DFT results

When Sc2Hf2C3Cl2 (space group P-3m1) is calculated with r2SCAN, the formation energy is -1.48 eV atom⁻¹.
When aluminium trifluoride (AlF₃) (space group Cmmm, orthorhombic) is calculated with r2SCAN, the formation energy is -3.84 eV atom⁻¹. In the lab, AlF3 (R-3c) shows a formation enthalpy of -1504 kJ/mol (298 K).
When Pb₃O₂(OH)₂ (space group R3c, rhombohedral) is calculated with vdW-DF-cx, the formation energy is -1.08 eV atom⁻¹.
When Ni6GeP2 (space group P-62m) is calculated with r2SCAN, the formation energy is -0.40 eV atom⁻¹.
We ran r2SCAN on Ba(O2)4 (space group I41/a) and found that its formation energy is -0.66 eV atom⁻¹.
When ordered Rb₀.₅Na₀.₅LuO₂ (space group P6₃/mmc, hexagonal) is calculated with r2SCAN, the formation energy is -3.00 eV atom⁻¹.
We ran r2SCAN on CuAl (space group P2/m) and found that its formation energy is -0.19 eV atom⁻¹. When CuAl (C2/m) is measured, the formation enthalpy is -9.8 kcal/mol, or -0.212 eV/atom (298 K).
We ran r2SCAN on ScGaS₃ (space group C2/c, monoclinic) and found that its formation energy is -1.48 eV atom⁻¹.
When NaCu₄Cd₂ZnGa₄ (space group P4/mbm, tetragonal) is calculated with r2SCAN, the formation energy is -0.07 eV atom⁻¹.
We ran r2SCAN on LaTh₂C₆ (space group C2/c, monoclinic) and found that its formation energy is -0.36 eV atom⁻¹.
When LuNiAs (space group Pnma, orthorhombic) is calculated with r2SCAN, the formation energy is -1.05 eV atom⁻¹.
We ran LDA on Sr₂Pt₅B₂ (space group P4/mmm, tetragonal) and found that its formation energy is -0.56 eV atom⁻¹.